{"formula": "Fe2Mn2N", "sg": "#123", "xc": "r2SCAN meta-GGA", "net magnetic moment μ [μ_B/atom]": 2.5}